Computed values

Crystal	Symmetry	Case	Theory	Result
MoGeSi	C2/m	-	PBEsol	volume 14.1 Å³/atom
Co₂GaAl₂	P3m1	Si substituting for Al (6-fold site), substitution level 1/12	SevenNet-0 (machine-learned potential)	substitution energy -0.19 eV
CdHgZn₂S₄(010) slab	Cm	3.9 Å slab	PBEsol	surface energy 0.29 J/m2
IrCu	P4/mmm	neutral missing Cu atom, Cu-rich limit, 32-atom supercell	r2SCAN	formation energy 1.50 eV
4H-Ge(0001) slab	-	H-passivated thin film, t = 19.7 Å	PET-MAD-S 1.6+D3(BJ) (machine-learned potential)	surface energy relative to the bulk and H2 molecules 0.451 J/m²
Ir2Zn11	I-43m	Fe substituting for Ir, 1 in 4	LAK	density of states within about 0.4 eV of the Fermi level 0.242 states/eV per atom; spin polarisation near the Fermi level -17.76 %; net spin moment of the cell 2.361 μB; largest spin moment on one atom 2.606 μB
1T-HfS2	P-3m1	sheet, 5 layers	MACE-MPA-0+D3(BJ) (machine-learned potential)	cleavage energy 0.37 J/m2
BaZrAl₄Ge₄	P2/m	-	PBE	volume 22.0 Å³/atom